We ran r2SCAN molecular dynamics on one impact of a neutral 25 eV Ar atom on bare (100) face of Cu (normal incidence, impact parameters 0.95 Å and 1.75 Å to two topmost Cu atoms, T = 0 K) (remark: not checked against measurements; one trajectory, not a mean) and found that its substrate broken-bond count (final state) is 0.00.
When one impact of a neutral 75 eV Ar atom on bare (110) face of W (normal incidence, aimed 0.1 Å from the topmost W atom, impact parameters 0.10 Å to top-layer W and 1.48 Å to W lying 2.1 Å below the top, slab temperature 0 K) is calculated with r2SCAN molecular dynamics (remark: not checked against measurements; a longer run might end differently; one trajectory, not a mean), the broken-bond count in the slab among the atoms that remain, after relaxation is 13 and the count of newly formed bonds among the remaining slab atoms after relaxation is 4.
We ran r2SCAN molecular dynamics on one impact of a neutral 25 eV H atom on bare (0001) surface of β-Si3N4 in a reconstructed form (normal impact, 0.1 Å off the highest Si site, straight-line path 0.10 Å from an Si 0.6 Å beneath the top and 1.66 Å from an N at the top, slab temperature 0 K) (remark: not checked against measurements; the pseudopotentials make the closest collision's repulsion too low; one trajectory, not a mean) and found that its substrate broken-bond count (final state) is 0.00.
We ran PBEsol molecular dynamics on one impact of a neutral 15 eV Ar atom on H-passivated 2×1 Si(100) surface with each dimer atom capped by a single H (normal-incidence trajectory aimed 0.1 Å off the centre of the widest gap between topmost atoms, 1.91 Å from Si 1.2 Å below the top and 0.15 Å from Si 2.5 Å below the top, slab at 0 K) (remark: not checked against measurements; one trajectory, not a mean) and found that its broken-bond count in the slab among the atoms that remain, after relaxation is 2 and its count of newly formed bonds among the remaining slab atoms after relaxation is 2.
When one impact of a neutral 50 eV Ar atom on clean MgO(100) (normal-incidence trajectory aimed 0.1 Å off the highest atom (O), 0.09 Å from O at the top and 0.10 Å from Mg at depth 2.1 Å below the top, slab at 0 K) is calculated with PBEsol molecular dynamics (remark: not checked against measurements; one trajectory, not a mean), the broken-bond count in the slab among the atoms that remain, after relaxation is 10 and the count of newly formed bonds among the remaining slab atoms after relaxation is 10.